Calculated properties

With PBEsol, we obtain for Co₂Fe₃ [#12] (biaxial ε∥ = -2.4%, (001) plane) a N(E) within ~0.2 eV of EF of 0.861 states/eV per atom, a spin polarization around the Fermi energy of -43.80 %, a maximum site-projected spin moment of 2.538 Bohr magnetons, a strain energy of 19.01 meV atom⁻¹ and a mean in-plane stress σ∥ (positive = tensile) of -11.92 GPa.

With LDA (VWN), we obtain for HfZrTa2Ge2 [I4mm] (+1% uniaxial strain along [110]) a N(E) within ~0.2 eV of EF of 0.483 states/eV per atom.

Calculations on InRh₂Y₃ [#123] with r2SCAN yield a N(E) within ~0.2 eV of EF of 0.442 states/eV per atom, an orientationally averaged unscreened plasma frequency of 4.090 eV, an intraband plasma frequency ωp (E ∥ ab) of 4.160 eV, a Drude plasma energy ħω_p along the c axis of 3.947 eV, a ρ × λ (directional average) of 16.97 10⁻¹⁶ Ω m² and a ρλ figure of merit for basal-plane transport of 16.04 10⁻¹⁶ Ω m².

Calculations on MgZrIrCo [F-43m] (-1.5% biaxial strain in the (110) plane) with LDA yield a N(E) within ~0.2 eV of EF of 0.358 states/eV per atom and a mean magnitude of the group velocity on the Fermi surface of 3.333 10⁵ m/s.

With PBEsol, we obtain for Cr3Si-type PtTi₃ (biaxial ε∥ = +2%, (111) plane) a N(E) within ~0.2 eV of EF of 1.219 states/eV per atom, a strain energy of 8.063 meV atom⁻¹ and a mean in-plane stress σ∥ (positive = tensile) of 4.212 GPa.

With PBEsol, we obtain for Rh₂Ta [#65] (biaxial ε∥ = +1.6%, (001) plane) a N(E) within ~0.2 eV of EF of 0.473 states/eV per atom, a strain energy of 8.704 meV atom⁻¹ and a mean in-plane stress σ∥ (positive = tensile) of 5.917 GPa.

Calculations on CuAl7 [Fmmm] with HSE06 yield a N(E) within ~0.2 eV of EF of 0.298 states/eV per atom.

Calculations on Mg3Cu4Al [P4/mmm] with r2SCAN yield a N(E) within ~0.2 eV of EF of 0.255 states/eV per atom.

With LDA, we obtain for Cu₂NbRu [#123] (cell parameters taken from NbRuIr₂) a N(E) within ~0.2 eV of EF of 0.702 states/eV per atom and a mean magnitude of the group velocity on the Fermi surface of 3.479 10⁵ m/s.

Calculations on NiPZr [#187] with HISS yield a N(E) within ~0.2 eV of EF of 0.445 states/eV per atom and a mean magnitude of the group velocity on the Fermi surface of 4.994 10⁵ m/s.

With PBEsol, we obtain for Dy2O2Se [P-3m1] a N(E) within ~0.2 eV of EF of 2.490 states/eV per atom, a spin polarization around the Fermi energy of -99.97 % and a maximum site-projected spin moment of 4.803 Bohr magnetons. In the lab, it shows an ordered moment of 9 μB (for Dy, 1.5 K).

With WC, we obtain for Mg₂ScSn [#123] (+2.4% biaxial strain in (001), no Poisson relaxation) a N(E) within ~0.2 eV of EF of 0.399 states/eV per atom, a mean magnitude of the group velocity on the Fermi surface of 6.170 10⁵ m/s, a strain energy of 11.78 meV atom⁻¹ and a mean in-plane stress σ∥ (positive = tensile) of 3.450 GPa.

Calculations on AuCa₄Cu [#97] (biaxial ε∥ = -1%, (001) plane) with PBEsol yield a N(E) within ~0.2 eV of EF of 0.726 states/eV per atom, a strain energy of 1.296 meV atom⁻¹ and a mean in-plane stress σ∥ (positive = tensile) of -0.762 GPa.

With HISS, we obtain for CdCu₂S₂Se₂V [#42] (cell parameters taken from Cu₂CdSnS₂Se₂) (remark: doubtful: the run may have ended in a false, metastable or unconverged electronic or spin state) a N(E) within ~0.2 eV of EF of 0.168 states/eV per atom, a spin polarization around the Fermi energy of 99.65 % and a maximum site-projected spin moment of 1.827 Bohr magnetons.

Calculations on BaSnZnSb2 [Cmc21] (at 2 GPa) with PBEsol yield a N(E) within ~0.2 eV of EF of 0.235 states/eV per atom.

With r2SCAN, we obtain for TaW2Ti [Pm] a N(E) within ~0.2 eV of EF of 0.969 states/eV per atom, a mean magnitude of the group velocity on the Fermi surface of 4.193 10⁵ m/s, an orientationally averaged unscreened plasma frequency of 6.125 eV and a ρ × λ (directional average) of 7.208 10⁻¹⁶ Ω m².